DFT results

F₄Li₂Mg (P4₁22), temperature: 300 / Boltzmann equation in the hybrid HSE06 / mean lattice thermal conductivity at 300 K by the Boltzmann equation in HSE06: 3.84 W/(m K) / lattice thermal conductivity in its worst direction at 300 K by the Boltzmann equation in HSE06: 3.76 W/(m K) / ratio of the best direction's lattice thermal conductivity to the worst's at 300 K by the Boltzmann equation in HSE06: 1.06 / mean width of the phonons, as a share of their frequency, at 300 K by the Boltzmann equation in HSE06: 3.71 % / share of the lattice thermal conductivity that is tunnelling between modes at 300 K by the Boltzmann equation in HSE06: 23.46 %
AsCuGeTe (I2₁2₁2₁), temperature: 300 / Boltzmann equation in the hybrid HSE06 / mean lattice thermal conductivity at 300 K by the Boltzmann equation in HSE06: 7.37 W/(m K) / lattice thermal conductivity in its worst direction at 300 K by the Boltzmann equation in HSE06: 7.00 W/(m K) / ratio of the best direction's lattice thermal conductivity to the worst's at 300 K by the Boltzmann equation in HSE06: 1.12 / mean width of the phonons, as a share of their frequency, at 300 K by the Boltzmann equation in HSE06: 1.33 % / share of the lattice thermal conductivity that is tunnelling between modes at 300 K by the Boltzmann equation in HSE06: 1.27 %